La6CoRu2Au (space group R3) by r2SCAN meta-GGA → L* (CIELAB colour) 79, CIE a* 0.00, b* coordinate in CIELAB colour space 0.00, CIE 1976 a,b chroma 0.00